Computed values

Within HSE06 on r2SCAN geometries, an O atom (bonded to 2 In and 2 Zn at 1.97 to 2.19 Å) in amorphous InGaZnO$_{4}$ quenched at 270 K/ps (no defects, quench #5) (remark: such values missed their lab check; a learned potential made the glass) is found to have an electric quadrupole coupling constant C_Q of the O-17 nucleus of -1.99 MHz.